Computed values

Compound, Case, Functional, Remark, Result
reaction WO(Cp)* → W(Cp)* + O* on W(110), -, optB88-vdW//rev-vdW-DF2, this method puts whole depositions too far uphill, ΔE of reaction with adsorbates at infinite separation -0.13 eV
Si36N22C28H54 model of a-SiCN:H at 39 at% H, "reaction Si-H + HBr → Si-Br + H2 of one molecule with one Si-H bond, at one 1.5 Å Si–H bond selected for a low transition-state energy, attacked Si coordinated by 1 H, 1 N and 2 C, leaving H by 1 Si", rev-vdW-DF2 on r2SCAN+rVV10 geometries, the same calculation in r2SCAN+rVV10 missed its lab check on reaction energies; the glass is a bond-switching model, "energy of reaction (referenced to the free gas and pristine glass, with the byproduct desorbed to the gas phase, negative when favorable) -1.06 eV"
cyclo[CH2CH2CH2CH2CH2]* → cyclo[CH2CH2CH2CH2CH]* + H* on Ru/Si-terminated CsCl-type RuSi(110), -, RPBE//rev-vdW-DF2, not checked against measurements, ΔE of reaction with adsorbates at infinite separation 0.79 eV
CH3C(CH)NH2* dissociation to CH3C(CH)NH* + H* on the NiAl(110) surface exposing both Al and Ni, -, rev-vdW-DF2, not checked against measurements, ΔE of reaction with adsorbates at infinite separation -0.33 eV
conversion of the ring species cyclo[C(CH)CHCHCHCH]* to cyclo[C(C)CHCHCHCH]* with release of H* onto Ir(111), -, optB88-vdW//rev-vdW-DF2, not checked against measurements, ΔE of reaction with adsorbates at infinite separation 0.08 eV
the reaction SiF3N(CH3)2* → SiF2N(CH3)2* + F* on Si-terminated tetragonal MoSi2(112), -, r2SCAN+rVV10//rev-vdW-DF2, not checked against measurements, ΔE of reaction with adsorbates at infinite separation -1.13 eV
clean C54-TiSi2(001) surface, "reaction Ru(dmpd)2 → Ru(dmpd)* + dmpd* (with further changes of bonds; Ru(dmpd)2 = bis(2,4-dimethylpentadienyl)ruthenium), surface cell area 1.57 nm²", RPBE//r2SCAN+rVV10, not checked against measurements; other bonds change too; the slab has a lower form, "energy change from isolated reactants to adsorbed products, surface annealed -0.71 eV"
reaction Hacac* → acac* + H* on Si-terminated PtSi(011) (axes b < a < c), "Hacac: acetylacetone (enol), acac: acetylacetonate", optB88-vdW//rev-vdW-DF2, not checked against measurements, ΔE of reaction with adsorbates at infinite separation -0.63 eV
amorphous Al3O3N, "reaction Al-N + H2O → Al-OH + H-N of one molecule with one Al-N bond, at one 1.88 Å bond picked for a low product, with the attacked Al bonded to 4 O and 1 N, and the leaving N to 4 Al at angles of 89°, 109° and 110° to the bond", r2SCAN on r2SCAN+rVV10 geometries, the same calculation in r2SCAN+rVV10 missed its lab check on reaction energies; a learned potential made the glass; other bonds change too; the search is unsure in glasses with a metal; the molecule splits at another bond first; the attacked bond doesn't fully break, overall reaction energy from the free gas molecule and guest-free glass to the product (negative if downhill) -1.02 eV
dissociation step *CCHOH → *CHC + *OH on the (0001) facet of Ru, -, optB88-vdW//rev-vdW-DF2, not checked against measurements, ΔE of reaction with adsorbates at infinite separation -0.47 eV
amorphous HfO2 film surface with an areal OH density of 6.7/nm², "reaction benzaldehyde → benzaldehyde* (bound by its C and its O), surface cell area 1.19 nm²", r2SCAN+rVV10, not checked against measurements; one patch of a glass that a learned potential made, ΔE_rxn (separated reactants → adsorbed products) -0.89 eV
the reaction CoCl2* + BH2* → CoCl* + BH2Cl* on Co(0001), -, r2SCAN+rVV10//rev-vdW-DF2, this method puts whole depositions too far uphill, ΔE of reaction with adsorbates at infinite separation 0.08 eV
CH3N(CH2)CHCH(CH3)O* → CH3CH(O)CHN(CH2)CH2* + H* on the Si-terminated NiSi2(111) surface, -, RPBE//rev-vdW-DF2, not checked against measurements, ΔE of reaction with adsorbates at infinite separation 0.04 eV
a-Y2Si2O7, "reaction Y-O + HF → Y-F + H-O of one molecule with one Y-O bond, one representative bond of length 2.19 Å between the attacked Y (bound to 7 O) and the departing O (bound to 1 Si and 2 Y, at 97° and 123° to the bond)", r2SCAN+rVV10, this method missed its lab check on reaction energies; a learned potential made the glass; other bonds change too; the search is unsure in glasses with a metal; the molecule falls apart with no barrier; the attacked bond doesn't fully break, overall reaction energy from the free gas molecule and guest-free glass to the product (negative if downhill) -0.61 eV
the reaction CCO* → C2* + O* on Mo(110) precovered with 10.7 O per nm², 1.12 nm² cell, optB88-vdW//rev-vdW-DF2, "not checked against measurements; the layer rearranges into a higher form than its reference, and a lower one may exist; the layer has a lower arrangement that the search missed", ΔE of reaction with adsorbates at infinite separation 0.10 eV
bare TiN(100) slab, "reaction TiI4 → TiI3* + I*, surface cell area 1.16 nm²", optB88-vdW//r2SCAN+rVV10, not checked against measurements, ΔE_rxn (separated reactants → adsorbed products) -3.34 eV